* ordered ZnTe0.25Se0.25S0.5 in Cm, no. 8: DFT (r2SCAN) harmonic average of the effective mass of holes over crystal directions 0.362 mₑ
* ordered Ba0.5Sr0.5TiO3 in Pmm2, no. 25, at p = 3 GPa: DFT (PBEsol) (remark: doubtful) harmonic average of the effective mass of holes over crystal directions 1.159 mₑ